With DFT-r2SCAN, we obtain for ordered Ba0.5Sr0.5CeO3 in No. 11 a lattice thermal conductivity along the a axis at 300 K from the Boltzmann transport equation with r2SCAN of 1.75 W/mK, a r2SCAN lattice thermal conductivity κL in the b direction at 300 K from the phonon Boltzmann equation of 1.59 W/mK, a κph ∥ c (300 K, BTE, r2SCAN) of 1.45 W/mK, a Λ at κ_cum/κL = 0.5 (r2SCAN phonon BTE, 300 K) of 18.7 nm, an isotope-pure κph at T = 300 K, averaged over directions (BTE, r2SCAN) of 1.60 W/mK and a Γ_4ph/Γ_total of heat-carrying phonons at 300 K (r2SCAN, BTE) of 27.4 %. Calculations on 2H-tungsten telluride with r²SCAN+rVV10 yield a lattice thermal conductivity along the a axis at 300 K from the Boltzmann transport equation with r2SCAN of 26.06 W/mK, a r2SCAN lattice thermal conductivity κL in the b direction at 300 K from the phonon Boltzmann equation of 26.06 W/mK, a κph ∥ c (300 K, BTE, r2SCAN) of 2.33 W/mK, a Λ at κ_cum/κL = 0.5 (r2SCAN phonon BTE, 300 K) of 120.2 nm, an isotope-pure κph at T = 300 K, averaged over directions (BTE, r2SCAN) of 18.67 W/mK and a Γ_4ph/Γ_total of heat-carrying phonons at 300 K (r2SCAN, BTE) of 3.7 %.